Calculated properties

Cs5AuO2Se (space group P4/mmm) by DFT-LDA -> volume 34.5 Å3/atom
Ni9Pt2Co (space group P4/mmm, #123), -0.8% uniaxial strain parallel to [100] by GGA-PBEsol -> volume 11.2 Å3/atom